the Sn3Sb2As(110) surface in No. 139 (12.0 Å film) was studied in DFT-LDA (remark: doubtful: it includes the strain energy of another functional's geometry), where its γ_surf equals 0.45 J m⁻².